{"compound": "tetragonal HfZr8", "space_group": "I4/mmm", "method": "r²SCAN", "electronic density of states N(EF) with SO coupling [per eV per atom]": 1.44, "cohesive energy including spin-orbit coupling [eV per atom]": 5.57}
{"compound": "Cr4PuS8", "space_group": "R-3m", "method": "r²SCAN", "electronic density of states N(EF) with SO coupling [per eV per atom]": 0.28}
{"compound": "tetragonal SrScTiPt2", "space_group": "I-4m2", "method": "r²SCAN", "electronic density of states N(EF) with SO coupling [per eV per atom]": 0.68}
{"compound": "monoclinic SrAu2(NH3)2", "space_group": "C2/m", "method": "r2SCAN+rVV10", "electronic density of states N(EF) with SO coupling [per eV per atom]": 0.009}
{"compound": "tetragonal Ca2MgSn", "space_group": "P4/mmm", "method": "r²SCAN", "electronic density of states N(EF) with SO coupling [per eV per atom]": 0.30}
{"compound": "K2ScTe3O12", "space_group": "R-3m", "method": "r²SCAN", "electronic density of states N(EF) with SO coupling [per eV per atom]": 0.30}
{"compound": "tetragonal Y2Pd3AuGe4", "space_group": "P-4m2", "method": "r²SCAN", "electronic density of states N(EF) with SO coupling [per eV per atom]": 0.37}
{"compound": "rhombohedral Sc4Ni3Pt", "space_group": "R-3m", "method": "r²SCAN", "electronic density of states N(EF) with SO coupling [per eV per atom]": 0.67, "cohesive energy including spin-orbit coupling [eV per atom]": 5.04}
{"compound": "orthorhombic CaOsO4", "space_group": "Cmcm", "method": "r²SCAN", "electronic density of states N(EF) with SO coupling [per eV per atom]": 0.37, "cohesive energy including spin-orbit coupling [eV per atom]": 5.45}
{"compound": "orthorhombic Zr3PtAl3", "space_group": "Cmcm", "method": "r²SCAN", "electronic density of states N(EF) with SO coupling [per eV per atom]": 0.54, "cohesive energy including spin-orbit coupling [eV per atom]": 5.38}
{"compound": "AgPt3O6", "space_group": "Cmmm", "method": "r²SCAN", "electronic density of states N(EF) with SO coupling [per eV per atom]": 0.25}
{"compound": "Ni2FeTe3", "space_group": "P21/m", "method": "r2SCAN+rVV10", "electronic density of states N(EF) with SO coupling [per eV per atom]": 0.56}
{"compound": "MnPt5Sb", "space_group": "P4/mmm", "method": "r²SCAN", "electronic density of states N(EF) with SO coupling [per eV per atom]": 0.45}
{"compound": "Sc2ZrIr3", "space_group": "P4/mmm", "method": "r²SCAN", "electronic density of states N(EF) with SO coupling [per eV per atom]": 0.39, "cohesive energy including spin-orbit coupling [eV per atom]": 6.48}
{"compound": "triclinic Ba13Au2", "space_group": "P-1", "method": "r²SCAN", "electronic density of states N(EF) with SO coupling [per eV per atom]": 0.96}
{"compound": "tetragonal KAuSn3", "space_group": "I4mm", "method": "r²SCAN", "electronic density of states N(EF) with SO coupling [per eV per atom]": 0.38}
{"compound": "rhombohedral Ni3In2Te2", "space_group": "R-3m", "method": "r²SCAN", "electronic density of states N(EF) with SO coupling [per eV per atom]": 0.49}
{"compound": "tetragonal Ni9Sn2Sb", "space_group": "P4/mmm", "method": "r²SCAN", "electronic density of states N(EF) with SO coupling [per eV per atom]": 0.32}
{"compound": "Ti4Te5S", "space_group": "C2/m", "method": "r²SCAN", "electronic density of states N(EF) with SO coupling [per eV per atom]": 0.41}
{"compound": "orthorhombic V4WCr3", "space_group": "Pmmm", "method": "r²SCAN", "electronic density of states N(EF) with SO coupling [per eV per atom]": 0.90, "cohesive energy including spin-orbit coupling [eV per atom]": 4.54}
{"compound": "monoclinic Tl2SnTeSe", "space_group": "P21/m", "method": "r2SCAN+rVV10", "electronic density of states N(EF) with SO coupling [per eV per atom]": 0.07}
{"compound": "Ba4PuRu3O12", "space_group": "R-3m", "method": "r²SCAN", "electronic density of states N(EF) with SO coupling [per eV per atom]": 0.19}
{"compound": "Cu3MnTe2S2", "space_group": "Cmm2", "method": "r²SCAN", "electronic density of states N(EF) with SO coupling [per eV per atom]": 0.37}
{"compound": "orthorhombic Ni5PtZn2", "space_group": "Cmmm", "method": "r²SCAN", "electronic density of states N(EF) with SO coupling [per eV per atom]": 0.65, "cohesive energy including spin-orbit coupling [eV per atom]": 4.03}
{"compound": "orthorhombic Sc3IrSi3", "space_group": "Pnma", "method": "r²SCAN", "electronic density of states N(EF) with SO coupling [per eV per atom]": 0.49, "cohesive energy including spin-orbit coupling [eV per atom]": 5.66}
{"compound": "triclinic Pd7PtAg4", "space_group": "P-1", "method": "r²SCAN", "electronic density of states N(EF) with SO coupling [per eV per atom]": 0.91}
{"compound": "tetragonal PrAu2Si2", "space_group": "I4/mmm", "method": "r²SCAN", "electronic density of states N(EF) with SO coupling [per eV per atom]": 0.24}
{"compound": "orthorhombic Pd4PtZn3", "space_group": "Pmmm", "method": "r²SCAN", "electronic density of states N(EF) with SO coupling [per eV per atom]": 0.33}
{"compound": "orthorhombic Ag7Au2In2Sn", "space_group": "Imm2", "method": "r²SCAN", "electronic density of states N(EF) with SO coupling [per eV per atom]": 0.25}
{"compound": "monoclinic La4PTe2Se", "space_group": "P2/m", "method": "r2SCAN+rVV10", "electronic density of states N(EF) with SO coupling [per eV per atom]": 0.45}
{"compound": "hexagonal Y4InC2Bi", "space_group": "P-6m2", "method": "r²SCAN", "electronic density of states N(EF) with SO coupling [per eV per atom]": 0.26}
{"compound": "tetragonal ordered Ta0.5Nb0.5Pd", "space_group": "P4/mmm", "method": "r²SCAN", "electronic density of states N(EF) with SO coupling [per eV per atom]": 0.75}